Task: estimate the rev-vdW-DF2 result for Zn_In (next to 1 In and 3 Te) in Ga2In2STe3 (P3m1) (1 in 8) (remark: doubtful: the moment doesn't fit the electron count, so bands are partly filled on this k-mesh).
Answer: net spin moment of the cell 0.630 μB and largest spin moment on one atom 0.039 μB

Task: estimate the PBE result for Al_Co in cobalt gallate (I41/amd) (1 in 4) (remark: doubtful: the moment doesn't fit the electron count, so bands are partly filled on this k-mesh).
Answer: net spin moment of the cell 2.902 μB and largest spin moment on one atom 2.411 μB

Task: estimate the rVV10 result for O_Cl in manganese dichloride (C2/m) (1 in 24).
Answer: net spin moment of the cell 1 μB and largest spin moment on one atom 4.324 μB

Q: What does LDA give for a neutral Sb vacancy in BiSbSe3 (R3m) (35-atom cell) (remark: doubtful)?
A: The net spin moment of the cell is 0.131 μB and the largest spin moment on one atom is 0.010 μB.

Q: What does PBE give for In substituting for Mg in alpha-MgH2 (P42/mnm) (1 in 16) (remark: doubtful)?
A: The net spin moment of the cell is 0.077 μB and the largest spin moment on one atom is 0.015 μB.

Task: estimate the LDA result for In substituting for Ti in TiNF (I41md) (1 in 10) (remark: doubtful: the moment doesn't fit the electron count, so bands are partly filled on this k-mesh).
Answer: net spin moment of the cell 0.873 μB and largest spin moment on one atom 0.237 μB

Q: What does AM05 give for Au substituting for Pd in Sr2PdO3 (Immm) (1 in 5) (remark: doubtful: the moment doesn't fit the electron count, so bands are partly filled on this k-mesh)?
A: The net spin moment of the cell is 0.555 μB and the largest spin moment on one atom is 0.129 μB.

Task: estimate the PBEsol result for Fe_Sn (site 2 of 3) in Sn3HfO8 (Pmmm) (1 in 6) (remark: doubtful: the moment doesn't fit the electron count, so bands are partly filled on this k-mesh).
Answer: net spin moment of the cell 2.666 μB and largest spin moment on one atom 2.263 μB

Q: What does PBE+D3(BJ) give for V_I^{0} (site 2 of 2) in ZnI2O6 (P3) (27-atom cell)?
A: The net spin moment of the cell is 1 μB and the largest spin moment on one atom is 0.094 μB.

Q: What does PBE give for Te substituting for I in Na3Cl2I (P-3m1) (under +2.4% of biaxial strain in the (0001) plane (on the ordered crystal's own axes), 1 in 4) (remark: doubtful: the moment doesn't fit the electron count, so bands are partly filled on this k-mesh)?
A: The net spin moment of the cell is 0.777 μB and the largest spin moment on one atom is 0.308 μB.

Q: What does PBEsol give for Se_P^{0} in a sheet of MnP2GeSe6 (30-atom cell)?
A: The net spin moment of the cell is 14 μB and the largest spin moment on one atom is 3.811 μB.

Q: What does PBEsol give for V_Cr^{0} (site 1 of 4) in Cr4S3Se3 (R3) (30-atom cell) (remark: doubtful: the moment doesn't fit the electron count, so bands are partly filled on this k-mesh)?
A: The net spin moment of the cell is 1.701 μB and the largest spin moment on one atom is 2.593 μB.

Task: estimate the PBEsol+D3 result for V_Zn^{0} in zinc(II) sulfide (I-4m2) (under -1.2% of biaxial strain in the (001) plane, 32-atom cell) (remark: doubtful: the moment doesn't fit the electron count, so bands are partly filled on this k-mesh).
Answer: net spin moment of the cell 0.889 μB and largest spin moment on one atom 0.145 μB

Q: What does rev-vdW-DF2 give for W_Se^{0} in MoWS2Se2 (P-6m2) (24-atom cell)?
A: The net spin moment of the cell is 1.998 μB and the largest spin moment on one atom is 1.119 μB.

Task: estimate the r2SCAN+rVV10 result for Ga substituting for Mn in MnS (I-4m2) (1 in 16).
Answer: net spin moment of the cell 4 μB and largest spin moment on one atom 4.127 μB

Task: estimate the PBEsol result for Sb substituting for S in a sheet of MoS2 (7.14% Sb).
Answer: net spin moment of the cell 1 μB and largest spin moment on one atom 0.116 μB